First-principles data

DFT-PBEsol run on individual Ni atom on the (100) surface of Ta (remark: the same calculation in r2SCAN+rVV10 missed its lab check on metal adatoms) finished: adatom adsorption energy, E_ads = E(slab+atom) − E(slab) − E(atom) = -5.884 eV
DFT-PBEsol run on a single W adatom on W(110) with Mo in a quarter of its top layer (remark: the same calculation in r2SCAN+rVV10 missed its lab check on metal adatoms; the added element's arrangement is assumed) finished: adatom adsorption energy, E_ads = E(slab+atom) − E(slab) − E(atom) = -7.610 eV
RPBE run on a single Pt adatom on Cu(111) under 3% of biaxial tension (remark: the same calculation in r2SCAN+rVV10 missed its lab check on metal adatoms) finished: adatom adsorption energy, E_ads = E(slab+atom) − E(slab) − E(atom) = -3.857 eV
r2SCAN+rVV10 run on a single Ag adatom on Pt(111) under 3% of biaxial compression (remark: this method missed its lab check on metal adatoms; the program warned about an electronic state) finished: adatom adsorption energy, E_ads = E(slab+atom) − E(slab) − E(atom) = -2.949 eV